ZnAl3ON3 (P3m1), temperature: 300, grain: 20, mass of: Al, mass: 69.7
functional: Boltzmann equation in PET-MAD, on a structure that the potential relaxed and DFT didn't, with Al's mass set to 69.7
mean lattice thermal conductivity in grains of 20 nm at 300 K by the Boltzmann equation in a learned potential, with one element's mass changed: 13.19 W/(m K)

CsInWO$_{4}$BrCl (#12), temperature: 300
functional: Boltzmann equation in r²SCAN
mean lattice thermal conductivity in r2SCAN at 300 K: 0.72 W/(m K)
lattice thermal conductivity in its worst direction at 300 K by the Boltzmann equation in r2SCAN: 0.37 W/(m K)
ratio of the best direction's lattice thermal conductivity to the worst's at 300 K by the Boltzmann equation in r2SCAN: 2.53
mean width of the phonons, as a share of their frequency, at 300 K by the Boltzmann equation in r2SCAN: 6.35 %
share of the lattice thermal conductivity that is tunnelling between modes at 300 K by the Boltzmann equation in r2SCAN: 30.94 %

Cu13Al2SnS16 (I-42m)
functional: r²SCAN
width of the clear window above the lowest plasmon: 0.00 eV
width of the hyperbolic range of photon energy: 0.00 eV
chroma C*: 16
lightness L*: 36
redness a*: 15
yellowness b*: -2

ZnGaNOF$_{6}$(0 1 0) surface (#62)
functional: r²SCAN+rVV10
remark: perhaps lowered by a distortion
surface energy: 0.70 J/m2

K$_{2}$CoPt$_{2}$S$_{4}$ (#12)
functional: r²SCAN
energy of formation: -0.82 eV/atom

ZnAl$_{3}$ZrN$_{5}$ (#160), temperature: 300
functional: HSE06
lattice thermal conductivity in its best direction at 300 K by the Boltzmann equation in HSE06: 38.18 W/(m K)
mean lattice thermal conductivity with one isotope of each element at 300 K by the Boltzmann equation in HSE06: 29.38 W/(m K)
share of the heat-carrying phonons' scattering that is by four-phonon collisions at 300 K by the Boltzmann equation in HSE06: 5.4 %
free path beyond which half of the heat is carried at 300 K by the Boltzmann equation in HSE06: 34.5 nm
lattice thermal conductivity along a at 300 K by the Boltzmann equation in HSE06: 38.18 W/(m K)
lattice thermal conductivity along b at 300 K by the Boltzmann equation in HSE06: 38.18 W/(m K)

Ge$_{9}$O$_{3}$N$_{10}$ (#176)
functional: r²SCAN
net moment: 0.00 μB/atom

SrInGaO4 (Pnma)
functional: r²SCAN
energy of formation: -2.28 eV/atom